Computed values

Q: What does HISS give for interstitial O near the a-HfO2/a-InGaZn4O7 interface (1.2 Å into the amorphous HfO2 from interface 1, bonded to 2 O at charge +2, bonded to 2 Hf + 1 Zn at charge -2) (remark: one site in one model; shallow levels aren't counted; includes a wider rearrangement of the stack; the defect moves or rebonds away from this site; its depth differs with its charge)?
A: The stable charge with the Fermi level at the VBM of amorphous InGaZn4O7 is 2 e and the stable charge with the Fermi level at the CBM of amorphous InGaZn4O7 is -2 e.

Q: What does hybrid DFT (HSE06) give for interstitial O near the a-Al2O3/a-InGaZn4O7 interface (1.4 Å into the amorphous Al2O3 from interface 2, bonded to 2 Al + 1 In at charge +1, bonded to 2 Al + 1 In at charge -2) (remark: one site in one model; shallow levels aren't counted; the defect moves or rebonds away from this site; its depth differs with its charge)?
A: The stable charge with the Fermi level at the VBM of amorphous InGaZn4O7 is 1 e and the stable charge with the Fermi level at the CBM of amorphous InGaZn4O7 is -2 e.